Computed values

According to DFT-PBEsol, NbPtGe (space group P2_1/m, #11) has a θD from elastic constants of 326.2 K. At the DFT-r2SCAN level, a titanium-for-rhodium substitution (Ti_Rh) (12-fold site) in Rh2Al5 (space group P6_3/mmc, #194) (1 in 8) shows a lattice parameter along the a axis of 7.891 Å, a lattice parameter c of 7.959 Å, an average of the 12 shortest interatomic distances from the doping site of 2.720 Å and a lattice volume change on a per-atom basis of 1.453 %. According to r2SCAN+D4, CdZn2S3 (11-20) (space group R3m, #160) (5.8 Å film) has a surface energy per unit area of 0.58 J/m². According to DFT-PBEsol, Pd6CuAg3Sb2 (space group Cm, #8) has a mean atomic volume of 15.8 Å³/atom. At the HISS level, Fe2Co3Pt2 (space group C2/m, #12) shows a total magnetic moment per atom of 1.96 Bohr magnetons per atom. At the HISS+SOC level, Cs2RbAsF6 (110) (space group Fm-3m, #225) (13.3 Å film) (remark: doubtful: it includes the strain energy of another functional's geometry) shows a surface energy per unit area of 0.04 J/m². According to DFT-HSE06, a palladium-for-tin substitution (Pd_Sn) in chalcopyrite-type ZnSnP2 (1 in 8) (remark: doubtful: it includes the strain energy of another functional's geometry) has an energy of substitution of 1.86 eV. At the DFT-PBEsol level, CsAu3Se2 (space group C2/m, #12) shows a K0 of 13 GPa. At the Hartree-Fock level, Li17CoO18 (space group Cm) (close pair) (remark: doubtful: it includes the strain energy of another functional's geometry) shows a pairwise interaction energy ΔE_int (positive = repulsive) of -4.855 eV. According to HISS, AgCuF6 (11-20) (space group R-3, #148) (7.9 Å film) has a calculated Eg (direct) of 2.204 eV and a maximum local spin moment of 0.111 μ_B. At the HSE06+D3(BJ) level, Bi4STe5 (space group P1) shows a calculated max. energy gap near EF of 0.637 eV and a calculated highest occupied to lowest unoccupied eigenvalue gap of 0.637 eV. At the HISS level, In2MnZr2S6 (010) (space group C2/m, #12) (10.9 Å film) (remark: not the ground state) shows a total magnetic moment per atom of 0.45 Bohr magnetons per atom. At the DFT-PBEsol level, a neutral Si vacancy (site 1 of 2) in Ge7Si (space group Pm) (32-atom cell) shows an average outward displacement of the defect's nearest neighbors of -0.270 Å and a largest atomic shift in the host crystal of 0.394 Å. At the r2SCAN-L level, Rb substituting for K in KNbO3 (space group Amm2) (1 in 6) (remark: doubtful: it includes the strain energy of another functional's geometry) shows an energy of substitution of 0.35 eV. At the r2SCAN+D3(BJ)-ATM level, LiSrHTa2O7 (space group Ama2, #40) shows a ΔHf of -2.90 eV atom⁻¹. According to DFT-HSE06, LiCaSb (space group Pnma, #62) has a calculated max. energy gap near EF of 1.192 eV and a calculated highest occupied to lowest unoccupied eigenvalue gap of 1.192 eV. According to SevenNet-l3i5 (machine-learned potential), wolframite-type GaTaO4 (001) (7.4 Å film) has a surface energy per unit area of 1.33 J/m². At the DFT-PBEsol level, the (11-20) surface of Ir2Co5 (space group R-3m) (5.2 Å film) shows an E_vac − EF of 4.81 eV. According to r2SCAN+rVV10, TiNi5Cu2 (100) (space group I4/mmm, #139) (5.4 Å film) has an E_vac − EF of 4.85 eV. According to DFT-r2SCAN, NbAu4Ag (110) (space group P4/mmm, #123) (8.1 Å film) has a mean NN distance of 2.840 Å, a film thickness measured between the outermost atomic centers of 6.295 Å and a shortest interatomic distance of 2.788 Å. According to r2SCAN-L, Mo3Cr (space group Pm-3n) has a DOS near EF (about ±0.4 eV) of 0.765 states/eV per atom. According to SOGGA, a neutral cobalt monovacancy (V_Co) (site 2 of 5) in LaHfCo10 (space group Pmmm, #47) (24-atom cell) has a DOS near EF (about ±0.4 eV) of 1.409 states/eV per atom, a spin polarization around the Fermi energy of -66.22 %, a total spin magnetic moment of the cell of 25.25 μ_B and a maximum local spin moment of 1.482 μ_B. According to PET-OMAD-S (machine-learned potential), an aluminum-for-zinc substitution (Al_Zn) (5-fold site) in Sr2PtZn3Ga4 (space group C222, #21) (1 in 9) has an energy of substitution of 0.10 eV. At the DFT (LDA) level, Ga4AlAs5 (010) (space group Cm, #8) (4.0 Å film) shows a CBM depth below vacuum of 3.73 eV.